Calculated properties

A neutral tellurium monovacancy (site 4 of 5) in ordered MoS₀.₅Se₀.₂₅Te₁.₂₅ in Pm (supercell size: 24 atoms) was studied in rev-vdW-DF2, where its average outward relaxation of the first-neighbor shell around the defect equals -0.033 Å and its max. displacement of host atoms equals 0.127 Å.

A neutral Sn-on-Te antisite in rock-salt SnTe in Fm-3m (32-atom cell) was studied in DFT-r2SCAN, where its average outward relaxation of the first-neighbor shell around the defect equals -0.081 Å and its max. displacement of host atoms equals 0.081 Å.

Within DFT (LDA), a neutral palladium monovacancy in PdTeSe in P3m1 (supercell size: 27 atoms) is found to have an average outward relaxation of the first-neighbor shell around the defect of 0.218 Å and a max. displacement of host atoms of 0.360 Å.

A neutral indium monovacancy in InBP₂ in R3m (supercell size: 28 atoms) was studied in DFT-PBEsol, where its average outward relaxation of the first-neighbor shell around the defect equals -0.413 Å and its max. displacement of host atoms equals 0.607 Å.

A neutral silicon monovacancy in B20 FeSi (supercell size: 32 atoms) was studied in DFT-PBE, where its average outward relaxation of the first-neighbor shell around the defect equals -0.035 Å and its max. displacement of host atoms equals 0.092 Å.

A neutral Ta vacancy in M'-YTaO4 in P2/c (24-atom cell) was studied in DFT-PBE, where its average outward relaxation of the first-neighbor shell around the defect equals 0.194 Å and its max. displacement of host atoms equals 0.336 Å.

Within DFT-r2SCAN, a neutral gallium monovacancy in ordered Al₀.₅Ga₀.₅N in P4̄m2 (supercell size: 32 atoms) (remark: doubtful: the cell, or its vacuum, may be too small for this result) is found to have an average outward relaxation of the first-neighbor shell around the defect of 0.489 Å and a max. displacement of host atoms of 0.806 Å.

A neutral O vacancy (site 1 of 4) in HfSn2SiO8 in Cmm2 (24-atom cell) was studied in DFT-PBEsol, where its average outward relaxation of the first-neighbor shell around the defect equals -0.091 Å and its max. displacement of host atoms equals 0.248 Å.

Within DFT-PBEsol, a neutral zirconium monovacancy in Al₄Zr₂C₅ in R3̄m (supercell size: 33 atoms) is found to have an average outward relaxation of the first-neighbor shell around the defect of 0.116 Å and a max. displacement of host atoms of 0.138 Å.

Within DFT-PBEsol, a neutral arsenic monovacancy (site 6 of 6) in ordered In₀.₅Ga₀.₅As in P3m1 (supercell size: 36 atoms) is found to have an average outward relaxation of the first-neighbor shell around the defect of -0.338 Å and a max. displacement of host atoms of 1.070 Å.

Within DFT-PBE, neutral copper on the boron site (next to 1 Cu, 4 Ir and 2 Pd) in Ir₂PdCuB₂ in Cc (supercell size: 24 atoms) is found to have an average outward relaxation of the first-neighbor shell around the defect of 0.154 Å and a max. displacement of host atoms of 0.317 Å.

A neutral Ta vacancy (6-fold site) in Ta2NbN3 in P-6 (36-atom cell) was studied in DFT-PBE, where its average outward relaxation of the first-neighbor shell around the defect equals 0.076 Å and its max. displacement of host atoms equals 0.110 Å.

Within DFT-PBE, a neutral gallium monovacancy (6-fold site) in GaAlO₃ in Cm (supercell size: 30 atoms) is found to have an average outward relaxation of the first-neighbor shell around the defect of 0.163 Å and a max. displacement of host atoms of 0.322 Å.

Neutral zinc on the hafnium site in cubic Laves phase HfZn₂ (supercell size: 24 atoms) was studied in DFT-PBE, where its average outward relaxation of the first-neighbor shell around the defect equals 0.004 Å and its max. displacement of host atoms equals 0.122 Å.

Neutral antimony on the arsenic site in ordered Fe₂Sb₀.₅As₀.₅ in P4mm (supercell size: 24 atoms) was studied in DFT-PBEsol, where its average outward relaxation of the first-neighbor shell around the defect equals 0.082 Å and its max. displacement of host atoms equals 0.310 Å.

Neutral copper on the yttrium site in Y₂AuCuSb₄ in P4̄m2 (supercell size: 32 atoms) was studied in DFT-PBEsol, where its average outward relaxation of the first-neighbor shell around the defect equals -0.006 Å and its max. displacement of host atoms equals 0.232 Å.